Computed values

Within r2SCAN, MgSe2O5 [Pbcn] is found to have an incompressibility of 64 GPa.
Within r2SCAN, Hf3Pt4Sb4 [I-42m] is found to have an incompressibility of 128 GPa.
Within r²SCAN+U, Fe32O35 [P1] is found to have an incompressibility of 159 GPa.
CoGa3 [P42/mnm] was studied in r2SCAN, where its incompressibility equals 114 GPa.